First-principles data

lone gallium adatom on suspended monolayer 1H-WSe2 with one W and three of its coordinating Se atoms missing, cut from the upper surface (adatom site after deposition from below) was studied in r²SCAN+rVV10 (remark: this method missed its lab check), where its h above the central plane of the sheet equals -2.69 angstrom.